Simulation summary

[ωB97X-D3(BJ)] gaseous Hf(NMe2)3(O2CH)⁺, doublet, cation of: tris(dimethylamido)(formato)hafnium: smallest N–Hf–O valence angle = 83 °, maximum bond angle θ(N-Hf-O) = 143 °, angle between two Hf–O bonds = 59 °